In-Ga-Bi compound In$_8$GaBi$_2$ (Immm), (0 1 0) surface plane, film thickness 8.0 Å; r²SCAN; WF: 3.99 eV
Fe-Pt-Pd-Ni compound Fe$_4$Pt$_2$Pd$_2$Ni (C2/m), (1 0 0) surface plane, film thickness 21.5 Å; HSE; WF: 4.35 eV
Hf-Pd-Sn compound HfPd$_2$Sn, (110) thin film, around 9 angstroms thick, outermost hafnium swapped out for titanium; GGA-PBEsol; WF: 4.39 eV
Ca-Au-Zn compound CaAu$_3$Zn$_3$ (P6$_3$/m), (0001) surface plane, film thickness 10.5 Å; HSE12; WF: 3.19 eV
Ca-Rh-Ag compound Ca$_4$RhAg$_3$ (R$\bar{3}$m), (10$\bar{1}$0) surface plane, film thickness 7.3 Å; HSE; WF: 2.87 eV
tantalum telluride Ta$_2$Te$_3$, neutral V$_{\mathrm{Te}}$ center (site 3 of 3) in a sheet, supercell of 30 atoms; MS-PBEl; WF: 4.27 eV
zirconium vanadium telluride Zr$_3$VTe$_8$ (R$\bar{3}$m), 2D form, layer count 1; r2SCAN+D3(BJ); WF: 5.27 eV
W-Cr compound WCr$_2$, (001) thin film, around 13 angstroms thick, outermost chromium swapped out for vanadium; GGA-PBEsol; WF: 3.67 eV
Mg-La-Y compound Mg$_5$LaY$_2$ (I4/mmm), (1 0 0) surface plane, film thickness 10.6 Å; HSE; WF: 3.51 eV
Zn-In compound Zn$_3$In (Cmcm), (1 1 0) surface plane, film thickness 9.7 Å; r²SCAN; WF: 4.03 eV
Ir6Al2B, (111) film, about 9 Å thick (on the ordered crystal's own axes), with Cd for the outermost Al; HSE; WF: 5.18 eV
Mg6MnGa2, (10-10) film, about 14 Å thick (on the ordered crystal's own axes); BEEF-vdW (remark: not the ground state); WF: 3.98 eV
Hf-Rh-Au compound Hf$_2$RhAu$_3$ (P4mm), (1 1 0) surface plane, film thickness 7.4 Å; r²SCAN; WF: 4.53 eV
zirconium tungsten titanium telluride Zr$_2$WTiTe$_8$ (C2/m), 2D form, 2L; optB86b-vdW; WF: 4.93 eV
U-Ir-Al compound UIrAl (P$\bar{6}$2m), (10$\bar{1}$0) surface plane, film thickness 5.9 Å; GGA-PBEsol; WF: 3.08 eV
Zr$_2$Hf$_2$S$_5$Te$_3$, P$_{\mathrm{S}}$ center (site 3 of 5) in a sheet, on 1 of 15 sublattice sites; HSE; WF: 5.67 eV
calcium manganese iron silicide CaMnFeSi$_2$ (I$\bar{4}$m2), (1 0 0) surface plane, film thickness 5.8 Å; HISS; WF: 3.74 eV
Mg-In compound MgIn$_8$ (I4/mmm), (0 0 1) surface plane, film thickness 9.8 Å; r2SCAN+SOC; WF: 3.97 eV
Rh-Cu-Al compound Rh$_6$CuAl$_5$ (Cmmm), (0 1 0) surface plane, film thickness 12.6 Å; r2SCAN+D3(BJ)-ATM; WF: 4.86 eV
HfPtPd2 (Cmcm), (001) surface, 9.2 Å film; DFT-LDA; WF: 5.13 eV
Pd-Pt-Sn compound Pd$_2$PtSn$_2$ (Cmc2$_1$), (1 0 0) surface plane, film thickness 8.6 Å; DFT-LDA; WF: 4.77 eV
Sc-Zr-Fe compound ScZr$_2$Fe (Pnma), (1 0 0) surface plane, film thickness 9.4 Å; HSE03; WF: 3.40 eV
(0 0 1) MoTa$_2$Ge$_2$Si$_4$ surface (C2), film thickness 19.8 Å; GGA-PBEsol; WF: 4.19 eV
Ag3Cu (P4/nmm), (100) surface, 8.5 Å film; GGA-PBEsol; WF: 4.39 eV
Pt-Ni compound Pt$_4$Ni$_5$ (I4/mmm), (1 0 0) surface plane, film thickness 7.8 Å; HSEsol (remark: doubtful: the cells may be in different spin or electronic states, so their differences needn't come from the stated change); WF: 4.51 eV
yttrium manganese palladium silicide YMnPdSi$_2$, (100) thin film, slab thickness of about 8 Å; DFT-LDA; WF: 4.16 eV
Ir3Si (I4/mcm), (101) surface, 10.9 Å film; GGA-PBEsol; WF: 5.16 eV
Sn$_3$TaS$_6$Se$_2$, neutral V$_{\mathrm{Sn}}$ center (next to 6 S) in a sheet, supercell of 36 atoms; WC (remark: doubtful); WF: 6.04 eV
(1 0 0) CaBe2Ge2-type Ni$_2$CeAs$_2$ surface, film thickness 4.2 Å; HSE; WF: 4.25 eV
manganese vanadium sulfide Mn$_2$VS$_4$ (C2/m), (0 0 1) surface plane, film thickness 15.6 Å; GGA-PBEsol; WF: 5.18 eV
Ni-In compound Ni$_3$In$_2$ (P6$_3$/mmc), (10$\bar{1}$1) surface plane, film thickness 8.5 Å; r2SCAN+rVV10; WF: 4.49 eV
Mg-Zr-Pt-Ag compound MgZrPtAg (F$\bar{4}$3m), (1 1 0) surface plane, film thickness 4.6 Å; mBEEF; WF: 4.15 eV